Computed values

[TASK] HfTi3Si2C6 (space group P3m1), +2.4% uniaxial strain along [11-20]: hole eff. mass (directional harmonic avg.) = 2.240 m_e
[mBJ] NaYbO2 (space group R-3m) (remark: doubtful): hole eff. mass (directional harmonic avg.) = 3.687 m_e
[LDA] Cd2SeTe (space group P-4m2, tetragonal): hole eff. mass (directional harmonic avg.) = 0.097 m_e
[PBEsol] Zn2Sc3AlO8 (space group R-3m, rhombohedral): hole eff. mass (directional harmonic avg.) = 0.973 m_e
[TM] BaMg2O3 (space group Immm, orthorhombic): hole eff. mass (directional harmonic avg.) = 0.910 m_e
[LDA] InGaSSe, sheet, +1.5% biaxial strain in its plane: hole eff. mass (directional harmonic avg.) = 0.607 m_e
[PBEsol] Zn2Ge3O8 (space group C2/m) (remark: doubtful): hole eff. mass (directional harmonic avg.) = 1.589 m_e
[rSCAN] BiSO (space group I4/mmm): hole eff. mass (directional harmonic avg.) = 0.321 m_e
[PBEsol] GdOH (space group R-3m, rhombohedral), (0001) biaxial strain, ε = +3%: hole eff. mass (directional harmonic avg.) = 0.763 m_e, largest on-site spin moment = 6.778 Bohr magnetons, strain-induced change in total energy = 16.49 meV atom⁻¹, mean in-plane stress σ∥ (positive = tensile) = 6.737 GPa
[vdW-DF-C09] Al4Te3Se3 (space group Cm, monoclinic): hole eff. mass (directional harmonic avg.) = 0.502 m_e
[PBEsol] CdZnGeSe4 (space group I-4, tetragonal): hole eff. mass (directional harmonic avg.) = 0.238 m_e
[PBEsol] In2Ga3P4As (space group R3m) (remark: doubtful: the gap is so narrow that the bands may be inverted): hole eff. mass (directional harmonic avg.) = 0.140 m_e
[HSE06+D3(BJ)] C20H12F2N4O4 (space group C2/c, monoclinic), (100) biaxial strain, ε = +1.5% (remark: doubtful): hole eff. mass (directional harmonic avg.) = 5.150 m_e
[r2SCAN] BeCd5O6 (space group P3m1, trigonal): hole eff. mass (directional harmonic avg.) = 0.340 m_e
[rev-vdW-DF2] CdBi2S4 (space group R-3m), +0.75% uniaxial strain along [1-100]: hole eff. mass (directional harmonic avg.) = 0.879 m_e, strain-induced change in total energy = 0.271 meV atom⁻¹, tension-positive uniaxial stress = 0.525 GPa
[mBEEF] CsNa2SbSe4 (space group I-42m, tetragonal): hole eff. mass (directional harmonic avg.) = 3.525 m_e
[r2SCAN] In2Si2O7 (space group C2/m), -3% biaxial strain in the (010) plane (remark: doubtful): hole eff. mass (directional harmonic avg.) = 2.289 m_e
[N12] platinum pernitride (space group Pa-3, cubic), (111) biaxial strain, ε = -0.5%: hole eff. mass (directional harmonic avg.) = 0.269 m_e, strain-induced change in total energy = 0.886 meV atom⁻¹, mean in-plane stress σ∥ (positive = tensile) = -2.719 GPa
[r²SCAN+D4] As4Te3S3 (space group Cm), -1.2% biaxial strain in the (001) plane (remark: doubtful): hole eff. mass (directional harmonic avg.) = 0.593 m_e
[PBEsol] wolframite-type magnesium tungstate (space group P2/c, monoclinic), under uniaxial strain of -1% in the [010] direction (remark: doubtful: two programs disagree under PBEsol): hole eff. mass (directional harmonic avg.) = 3.979 m_e
[PBEsol] GeBiSbTe4, sheet: hole eff. mass (directional harmonic avg.) = 0.533 m_e
[r2SCAN] Mg4Zn3O7 (space group R3m, rhombohedral), ε_biax = -4.5% in the (11-20) plane, all other strains zero: hole eff. mass (directional harmonic avg.) = 1.252 m_e, strain-induced change in total energy = 59.50 meV atom⁻¹, mean in-plane stress σ∥ (positive = tensile) = -24.54 GPa
[SCAN] Si3Ge4 (space group C2/m, monoclinic), at p = 2 GPa: hole eff. mass (directional harmonic avg.) = 0.155 m_e
[r2SCAN] KScHfTiO6 (space group F-43m) (remark: doubtful): hole eff. mass (directional harmonic avg.) = 1.091 m_e
[mBJ] BaSrZr2O6 (space group Amm2, orthorhombic), ε_biax = +2% in the (100) plane, all other strains zero (remark: doubtful: the result may have an error that comes from the set-up or the analysis): hole eff. mass (directional harmonic avg.) = 1.764 m_e
[PBEsol] FePTe (space group P2_1/c, monoclinic) (remark: doubtful: two programs disagree under PBEsol): hole eff. mass (directional harmonic avg.) = 1.068 m_e
[rev-vdW-DF2] Hf2Sn3S10 (space group P-3m1): hole eff. mass (directional harmonic avg.) = 0.872 m_e
[GLLB-SC] MgHCl (space group P6_3/mmc, hexagonal), ε_biax = +2.25% in the (11-20) plane, all other strains zero: hole eff. mass (directional harmonic avg.) = 1.125 m_e
[SCAN+rVV10] C22H32Se4 (space group P-1, triclinic): hole eff. mass (directional harmonic avg.) = 1.571 m_e
[r²SCAN+D3(BJ)] SnPt2S3Se3 (space group P3m1, trigonal), (0001) biaxial strain, ε = -2.4% (remark: doubtful: two programs disagree under rVV10): hole eff. mass (directional harmonic avg.) = 0.601 m_e
[PBEsol] NaMoGa2F6 (space group Fm-3m, cubic) (remark: doubtful): hole eff. mass (directional harmonic avg.) = 6.418 m_e
[r²SCAN+D4] C8H4As2 (space group P2_1/c, monoclinic): hole eff. mass (directional harmonic avg.) = 1.286 m_e